Computed values

V8Sn(101) (I4/mmm, tetragonal), 8.6 Å film / HISS / mean density of states in a window of roughly ±0.2 eV centred on EF 0.559 states/eV per atom
In5P3As2(100) (C2, monoclinic), 9.4 Å film / DFT (PBEsol) / E_vac − E_VBM 4.7 eV
Ti3Al2 (R-3m, rhombohedral), Zr-on-Ti substitution (next to 7 Al and 7 Ti), 1 in 21 / DFT (r2SCAN) / mean density of states in a window of roughly ±0.4 eV centred on EF 0.637 states/eV per atom / spin polarization near EF -9.73 % / total magnetization of the cell 10.14 μ_B / largest single-site spin moment (m_max) 0.858 μ_B
Pd2CoNiSb8 (P-1) / rVV10 / mean atomic volume 23 Å3/atom
KCd2F5(100) (Immm, orthorhombic), 3.5 Å film / DFT (r2SCAN) / conduction band minimum below the vacuum level 2.9 eV
CaLaNi4Ge2 (P-6m2), (11-20) surface, 4.1 Å film / HSEsol (remark: doubtful: it includes the strain energy of another functional's geometry) / surface energy per unit area 1.5 J/m²
HfZrCoAs, (100) thin film, about 10 Å thick (on the ordered crystal's own axes), with P for the outermost As / HSEsol (remark: doubtful) / vacuum work function 4.2 eV
AcCd2BiO6 (R3, rhombohedral), Au-on-Cd substitution (site 2 of 2), 1 in 6 / hybrid DFT (HSE06) / substitution energy E_sub 3.6 eV
KFeCl4 (P21/c) / DFT (PBEsol) / heat of formation -1.2 eV atom⁻¹
Rb3PtO4 (I4/mmm), neutral Rb interstitial, 32-atom cell, from the pure elements / hybrid DFT (HSE06) (remark: doubtful: it includes the strain energy of another functional's geometry) / energy of formation -0.3 eV
Hf4SnSe9Te (Cm, monoclinic), freestanding sheet, 2 layers / rVV10 / cleaving energy 0.4 J/m²
Pd2SeTeS2 (P1) / MS-PBEl (remark: doubtful: it includes the strain energy of another functional's geometry) / heat of formation -0.2 eV atom⁻¹
MgSc6SnN8 (P-42m) / r2SCANh / calculated largest Eg near the Fermi energy 2.937 eV / calculated E_LUMO − E_HOMO 2.937 eV
TiRhGe(10-10) (P63/mmc, hexagonal), 11.2 Å film / hybrid DFT (HSE06) / vacuum work function 4.9 eV
CsKPdH4 (I-4m2) / DFT (r2SCAN) / cell parameter a 6.136 Å / unit cell dimension c 8.239 Å
W2VReS8 (Pmm2) / HSE06+D3(BJ) / calculated largest Eg near the Fermi energy 0.939 eV / calculated E_LUMO − E_HOMO 0.939 eV
bismuth orthosilicate (Bi4Si3O12) (I-43d, cubic), Co-on-Si substitution, 1 in 6 / evGW0@r2SCAN / calculated E_LUMO − E_HOMO 3.630 eV
Sc4Ge2Sb (I-42d, tetragonal) / DFT-LDA / mean density of states in a window of roughly ±0.4 eV centred on EF 0.762 states/eV per atom
dicesium plutonyl tetrachloride (Cs2PuO2Cl4) (C2/m, monoclinic), N-on-O substitution, 25% N / hybrid DFT (HSE06) (remark: doubtful) / calculated largest Eg near the Fermi energy 2.408 eV
FeCoNi3(110) (I4mm, tetragonal), 6.9 Å film / TM / vacuum work function 4.7 eV
VPd4Ni3Ge4 (Amm2), neutral V interstitial, 36-atom cell, from the pure elements / MACE-MPA-0 (machine-learned potential) / energy of formation 1.9 eV
CsMnVCl6 (P312) / DFT (PBEsol) (remark: without LO-TO splitting) / ω_max(Γ) 317 cm-1
Si7GeSn6 (Imm2, orthorhombic), neutral vacant Sn site (site 5 of 6), 28-atom cell / hybrid DFT (HSE06) / calculated E_LUMO − E_HOMO 0.000 eV
Zr2InN (R-3m), (11-20) surface, 4.9 Å film / r2SCAN+SOC (remark: doubtful: it includes the strain energy of another functional's geometry) / surface energy per unit area 1.6 J/m²